Within r2SCAN+U, K4MnF6 [#167] is found to have an electron density of states mass of 0.35 m_e, an effective density of conduction states at 300 K of 5.2e+18 per cm³, a distance to the next conduction band of its spin of 1.96 eV, a distance to the conduction bottom of the other spin of 0.22 eV, a hole mass of 34 m_e and a hole density of states mass of 18 m_e.
AgNb3O8 [Ibam] was studied in r2SCAN, where its electron density of states mass equals 3.0 m_e, its effective density of conduction states at 300 K equals 1.3e+20 per cm³, its distance to the next conduction band equals 0.68 eV, its hole mass equals 4.0 m_e, its hole density of states mass equals 5.7 m_e and its effective density of valence states at 300 K equals 3.4e+20 per cm³.
RbAgSe [#194] was studied in r2SCAN+rVV10, where its electron density of states mass equals 0.13 m_e, its effective density of conduction states at 300 K equals 1.1e+18 per cm³, its distance to the next conduction band equals 0.95 eV, its hole mass equals 0.43 m_e, its hole density of states mass equals 1.1 m_e and its effective density of valence states at 300 K equals 3.1e+19 per cm³.
Within r2SCAN+rVV10, YSbS3 [#11] is found to have an electron density of states mass of 1.7 m_e, an effective density of conduction states at 300 K of 5.5e+19 per cm³, a distance to the next conduction band of 0.58 eV, a hole mass of 0.74 m_e, a hole density of states mass of 0.85 m_e and an effective density of valence states at 300 K of 2e+19 per cm³.
Within r2SCAN+rVV10, BaAg2Br4 [I-42d] is found to have an electron density of states mass of 0.33 m_e, an effective density of conduction states at 300 K of 4.8e+18 per cm³, a distance to the next conduction band of 1.48 eV, a hole mass of 2.5 m_e, a hole density of states mass of 4.3 m_e and an effective density of valence states at 300 K of 2.3e+20 per cm³.
Ag2MnPuO6 [#148] was studied in r2SCAN, where its electron density of states mass equals 4.3 m_e, its effective density of conduction states at 300 K equals 2.3e+20 per cm³, its distance to the next conduction band of its spin equals 0.00 eV, its distance to the conduction bottom of the other spin equals 0.93 eV, its hole mass equals 3.8 m_e and its hole density of states mass equals 6.9 m_e.
Na3Sc2RhO6 [C2/m] was studied in r2SCAN, where its electron density of states mass equals 7.9 m_e, its effective density of conduction states at 300 K equals 5.6e+20 per cm³, its distance to the next conduction band equals 0.01 eV, its hole mass equals 4.9 m_e, its hole density of states mass equals 7.5 m_e and its effective density of valence states at 300 K equals 5.1e+20 per cm³.
Ca2V(HPO4)2(PO4)·H2O [#15] was studied in r2SCAN+U, where its electron density of states mass equals 22 m_e, its effective density of conduction states at 300 K equals 2.6e+21 per cm³, its distance to the next conduction band of its spin equals 0.00 eV, its distance to the conduction bottom of the other spin equals 1.24 eV, its hole mass equals 15 m_e and its hole density of states mass equals 11 m_e.
Within r2SCAN+U, U3O6S2 [#38] is found to have an electron density of states mass of 16 m_e, an effective density of conduction states at 300 K of 1.6e+21 per cm³, a distance to the next conduction band of its spin of 0.00 eV, a hole mass of 0.60 m_e, a hole density of states mass of 0.87 m_e and an effective density of valence states at 300 K of 2.1e+19 per cm³.
magnesium hexafluorostannate [#148] was studied in r2SCAN, where its electron density of states mass equals 0.67 m_e, its effective density of conduction states at 300 K equals 1.4e+19 per cm³, its hole mass equals 11 m_e, its hole density of states mass equals 21 m_e, its effective density of valence states at 300 K equals 2.4e+21 per cm³ and its distance to the next valence band equals 0.00 eV.
Within r2SCAN+rVV10, OsCl3F [Pmma] is found to have an electron density of states mass of 3.1 m_e, an effective density of conduction states at 300 K of 1.3e+20 per cm³, a distance to the next conduction band of its spin of 0.05 eV, a hole mass of 3.1 m_e, a hole density of states mass of 7.4 m_e and an effective density of valence states at 300 K of 5.1e+20 per cm³.
Within r2SCAN, ZnBeS2 [#156] is found to have an electron density of states mass of 1.9 m_e, an effective density of conduction states at 300 K of 6.5e+19 per cm³, a distance to the next conduction band of 0.78 eV, a hole mass of 1.0 m_e, a hole density of states mass of 1.8 m_e and an effective density of valence states at 300 K of 5.8e+19 per cm³.
Rb2BaNpS4 [#10] was studied in r2SCAN+rVV10, where its electron density of states mass equals 8.0 m_e, its effective density of conduction states at 300 K equals 5.7e+20 per cm³, its distance to the next conduction band of its spin equals 0.00 eV, its distance to the conduction bottom of the other spin equals 0.92 eV, its hole mass equals 2.0 m_e and its hole density of states mass equals 1.3 m_e.
(H5O2)2(SeO4) [#114] was studied in r2SCAN+rVV10, where its electron density of states mass equals 0.66 m_e, its effective density of conduction states at 300 K equals 1.4e+19 per cm³, its distance to the next conduction band equals 1.14 eV, its hole mass equals 28 m_e, its hole density of states mass equals 35 m_e and its effective density of valence states at 300 K equals 5.3e+21 per cm³.
Cs4Re6S13 [C2/c] was studied in r2SCAN+rVV10, where its electron density of states mass equals 4.9 m_e, its effective density of conduction states at 300 K equals 2.7e+20 per cm³, its distance to the next conduction band equals 0.00 eV, its hole mass equals 1.9 m_e, its hole density of states mass equals 2.6 m_e and its effective density of valence states at 300 K equals 1e+20 per cm³.
Within r2SCAN+U, FeZrF6 [#2] is found to have an electron density of states mass of 11 m_e, an effective density of conduction states at 300 K of 9.5e+20 per cm³, a distance to the next conduction band of its spin of 0.01 eV, a hole mass of 32 m_e, a hole density of states mass of 23 m_e and an effective density of valence states at 300 K of 2.8e+21 per cm³.
LaOSe [#139] was studied in r2SCAN, where its electron density of states mass equals 0.64 m_e, its effective density of conduction states at 300 K equals 1.3e+19 per cm³, its distance to the next conduction band equals 1.18 eV, its hole mass equals 0.90 m_e, its hole density of states mass equals 1.6 m_e and its effective density of valence states at 300 K equals 5.3e+19 per cm³.
Within r2SCAN+rVV10, CsNaAl2Cl8 [#148] is found to have an electron density of states mass of 0.43 m_e, an effective density of conduction states at 300 K of 7.2e+18 per cm³, a distance to the next conduction band of 1.24 eV, a hole mass of 9.9 m_e, a hole density of states mass of 23 m_e and an effective density of valence states at 300 K of 2.7e+21 per cm³.
Within r2SCAN+rVV10, C10H11NTe [#2] is found to have an electron density of states mass of 5.0 m_e, an effective density of conduction states at 300 K of 2.8e+20 per cm³, a distance to the next conduction band of 0.02 eV, a hole mass of 5.8 m_e, a hole density of states mass of 7.3 m_e and an effective density of valence states at 300 K of 5e+20 per cm³.
Mg3Al2N4 [#15] was studied in r2SCAN, where its electron density of states mass equals 0.30 m_e, its effective density of conduction states at 300 K equals 4e+18 per cm³, its distance to the next conduction band equals 1.54 eV, its hole mass equals 1.6 m_e, its hole density of states mass equals 4.6 m_e and its effective density of valence states at 300 K equals 2.5e+20 per cm³.
YCuS2 [#166] was studied in r2SCAN+rVV10, where its electron density of states mass equals 3.3 m_e, its effective density of conduction states at 300 K equals 1.5e+20 per cm³, its distance to the next conduction band equals 1.64 eV, its hole mass equals 0.74 m_e, its hole density of states mass equals 1.2 m_e and its effective density of valence states at 300 K equals 3.3e+19 per cm³.
Within r2SCAN+U+rVV10, Mn(OH)F [#160] is found to have an electron density of states mass of 0.50 m_e, an effective density of conduction states at 300 K of 8.9e+18 per cm³, a distance to the next conduction band of its spin of 2.07 eV, a hole mass of 14 m_e, a hole density of states mass of 17 m_e and an effective density of valence states at 300 K of 1.7e+21 per cm³.
Na2Co2F7 [C2/m] was studied in r2SCAN+U, where its electron density of states mass equals 8.3 m_e, its effective density of conduction states at 300 K equals 6e+20 per cm³, its distance to the next conduction band of its spin equals 0.03 eV, its distance to the conduction bottom of the other spin equals 3.21 eV, its hole density of states mass equals 18 m_e and its effective density of valence states at 300 K equals 2e+21 per cm³.
SrLaAuO3 [Cmcm] was studied in r2SCAN, where its electron density of states mass equals 3.1 m_e, its effective density of conduction states at 300 K equals 1.4e+20 per cm³, its distance to the next conduction band equals 0.42 eV, its hole mass equals 2.1 m_e, its hole density of states mass equals 4.2 m_e and its effective density of valence states at 300 K equals 2.2e+20 per cm³.